Computed values

With PBEsol, we obtain for Co6PtPd (space group Cm) a net spin moment of 1.38 μ_B/atom. Calculations on Eu2BiSb2 (space group Immm) (at 2 GPa) with PBEsol yield a net spin moment of 2.72 μ_B/atom. With HSE06, we obtain for rhombohedral BiFeO3 (space group R3c) (+3.6% shear strain between [1-100] and [11-20]) a net spin moment of 0.00 μ_B/atom. Experiment gives BiFeO3 (perovskite) a saturation moment per atom of 0.01 μB (in a saturating field, 5 K, weak ferromagnetism of canted antiferromagnet, epitaxial film, SQUID magnetometry). Calculations on MnFeSn (space group Pnma) (-3.6% biaxial strain in the (001) plane) with optPBE-vdW yield a net spin moment of 1.55 μ_B/atom. Calculations on Mn2FePtCo2 (space group P4mm, No. 99) with PBEsol yield a net spin moment of 2.16 μ_B/atom. With r²SCAN, we obtain for MgCrF5 (space group C2/c, No. 15) a net spin moment of 0.43 μ_B/atom. With PBEsol, we obtain for Mn3Fe2Co2 (space group Fmmm, No. 69) (under uniaxial strain of +2.4% in the [001] direction, other dimensions fixed) a net spin moment of 1.55 μ_B/atom. With vdW-DF-cx, we obtain for CoNiCuAl (space group P4mm) a net spin moment of 0.41 μ_B/atom. Calculations on Ta2TiWCo8 (space group P-4m2) (at 4 GPa) with PBEsol yield a net spin moment of 0.15 μ_B/atom. Calculations on CrIr3 (space group P6_3/mmc, No. 194) (uniaxial strain ε = +2.25% along [0001]) with PBEsol yield a net spin moment of 0.15 μ_B/atom. Calculations on Cd2Mn2SSe3 (space group P1, No. 1) (uniaxial strain ε = -1.2% along [001]) with HSE06 yield a net spin moment of 0.00 μ_B/atom. With HSE06, we obtain for Mn4FeRu3Ni4Ga4 (space group P-43m, No. 215) (uniaxial strain ε = +1.5% along [111]) a net spin moment of 1.23 μ_B/atom.